First-principles data

Task: estimate the AM05 result for B substituting for C in HfZrCN (space group I-4m2) (1 in 8).
Answer: electronic density of states near the Fermi level (within about 0.4 eV) 0.245 states/eV per atom

Q: What does DFT-r2SCAN give for the Ta_{Zr} defect in Zr4PtSi (space group P4/mcc, No. 124) (12.5% Ta)?
A: The electronic density of states near the Fermi level (within about 0.4 eV) is 0.827 states/eV per atom.

Task: estimate the DFT-r2SCAN result for Pb substituting for Ni in B2 NiMn (space group Pm-3m) (1 in 16).
Answer: electronic density of states near the Fermi level (within about 0.4 eV) 0.505 states/eV per atom, spin polarization P close to the Fermi level -37.62 % and largest single-site spin moment (m_max) 3.902 Bohr magnetons

Task: estimate the HISS result for the Bi_{Sb} defect in Sc2SbSe (space group P-6m2, No. 187) (1 in 12).
Answer: electronic density of states near the Fermi level (within about 0.4 eV) 0.335 states/eV per atom